According to DFT-PBE, Bi2FeAlO6 (R-3) has a mean atomic volume of 12.0 Å^3/atom.
According to DFT-PBEsol, a sheet of W4S3O5 (remark: without LO-TO splitting) has a maximum zone-center phonon frequency (no LO-TO splitting) of 669 cm⁻¹.
At the DFT-PBE level, CdIn2Se4 (Aem2, #39) shows a mean atomic volume of 30.4 Å^3/atom.
At the rev-vdW-DF2 level, α-MoO3 shows a harmonic average of the effective mass of holes over crystal directions of 1.666 m0.
According to rev-vdW-DF2, CoNbSe4 (P-6m2, #187) (biaxially strained by -0.5% in the (0001) plane) has an electronic DOS in a window of about ±0.2 eV centered on the Fermi energy of 0.746 states/eV per atom, a strain energy E_s of 0.544 meV per atom and an average in-plane normal stress (+ tensile, − compressive) of -0.908 GPa.
At the DFT-PBE level, L12 MnNi3 (Pm-3m) (-1.5% biaxial strain in the (001) plane) shows a net magnetization of 1.22 Bohr magnetons per atom. When unstrained MnNi3 (Cu3Au type, Pm-3m) is measured, the saturation moment per atom is 1.1 μB (0 K, ordered).
At the DFT-PBE level, BaAl2ZrO6 (R32, #155) shows a conduction-band effective mass of 0.88 m0.
According to LDA+SOC, VIrSi2 (Pmc2_1, #26) has an electronic DOS in a window of about ±0.2 eV centered on the Fermi energy of 0.554 states/eV per atom.
At the DFT-r2SCAN level, Cd4ZnTe5 (Imm2) (-2% biaxial strain in the (001) plane) shows a cell length a of 4.473 Å, a cell length b of 22.43 Å, a c-axis length of 6.638 Å, a crystallographic density D_x of 5.749 g/cm^3, a nearest-neighbor distance averaged over all atoms of 2.751 Å and a shortest Te–neighbor distance in the first coordination shell of 2.644 Å.
At the DFT-PBE level, ScCo3C (Pm-3m, #221) shows a theoretical VBM–CBM gap of 0.00 eV.
According to PET-MAD-S 1.6 (machine-learned potential), SnSi3C2Ge2 (Cmm2) (remark: doubtful: it relaxed to a cell whose proportions differ from the given one's by over 8%) has a formation enthalpy of 0.39 eV/atom.
At the DFT-r2SCAN level, AuFeV2O7 (C2, #5) shows a net magnetization of 0.46 Bohr magnetons per atom.
At the PBE+D3(BJ) level, Cd2SeSO8 (Amm2, #38) (biaxially strained by +1.6% in the (001) plane, cell otherwise fixed) shows a theoretical minimum direct band gap of 2.126 eV.
According to rev-vdW-DF2, NiO (P4/nmm, #129) has a crystallographic density D_x of 5.981 g/cm^3, a nearest-neighbor distance averaged over all atoms of 1.901 Å, a cell length a of 3.718 Å, a c-axis length of 3.001 Å and a mean distance d_avg of the 4 nearest atoms from the Ni site of 1.901 Å. In the lab, NiO (cubic, Fm-3m) shows a density of 6.67 g/cm³ (298 K).
According to MACE-MPA-0 (machine-learned potential), Sc2GaAlO6 (Cm, #8) has an arithmetic mean of the Voigt and Reuss shear moduli of 74.50 GPa and a Hill Young's modulus E_H of 192.8 GPa.
According to AM05, ZrTi7Si8 (Amm2, #38) has an electronic DOS in a window of about ±0.4 eV centered on the Fermi energy of 0.589 states/eV per atom.
According to PW91, HgPSe2 (R-3m, #166) (under 0.5 GPa pressure) has an electronic DOS in a window of about ±0.2 eV centered on the Fermi energy of 0.494 states/eV per atom and a mean carrier speed at the Fermi energy of 6.766 10⁵ m/s.
According to DFT-PBE, RhCu (Pmma) (+2.4% uniaxial strain along [010]) has a cell length a of 4.317 Å, a cell length b of 2.750 Å, a c-axis length of 4.496 Å, a crystallographic density D_x of 10.36 g/cm^3, a nearest-neighbor distance averaged over all atoms of 2.613 Å and a shortest Cu–neighbor distance in the first coordination shell of 2.606 Å.
At the PET-MAD-S 1.6 (machine-learned potential) level, Cu2InAlO4 (C2/m, #12) (ε_[010] = -0.8%, uniaxial) shows a strain energy E_s of 0.469 meV per atom and a stress along the uniaxial loading direction (positive for tension) of -1.555 GPa.
According to DFT-PBE, Ga2AsSb (Pmc2_1, #26) (ε_[100] = +2%, uniaxial) has a longest As bond length in the first coordination shell of 2.551 Å and a mean transverse normal strain of -0.444 %.
According to DFT-PBEsol, BaSn2P2 (I4/mmm, #139) has a crystallographic density D_x of 5.307 g/cm^3, a nearest-neighbor distance averaged over all atoms of 2.892 Å, a cell length a of 5.045 Å, a c-axis length of 10.74 Å and a mean distance d_avg of the 4 nearest atoms from the Sn site of 2.702 Å.
At the revPBE level, cadmoselite (CdSe) shows an incompressibility of 41 GPa. Experiment gives it a bulk modulus of 55 GPa.
According to PBE+D3, Li2SrGeS4 (I-42m, #121) (biaxially strained by +1.6% in the (001) plane, cell otherwise fixed) has a harmonic average of the effective mass of holes over crystal directions of 0.804 m0, a strain energy E_s of 3.743 meV per atom and an average in-plane normal stress (+ tensile, − compressive) of 1.712 GPa.
At the vdW-DF-cx level, Co5Pd3 (C2/m) shows an electronic DOS in a window of about ±0.2 eV centered on the Fermi energy of 1.019 states/eV per atom, a spin polarisation of the electronic states near the Fermi level of -73.82 % and a highest spin magnetic moment among all atomic sites of 1.817 μ_B.